First-principles data

Calculations on an ordered monolayer of the amine C8H19N (R-NH2 → RNH2*, R = octyl) on clean TiC(100) surface (packing density 3.57 molecules/nm², 1 per supercell) with optB88-vdW on rev-vdW-DF2 geometries (remark: this kind of calculation missed its lab check; such changes were mostly too negative; noisy by about 0.05 eV) yield a work function change upon coating of -1.98 eV.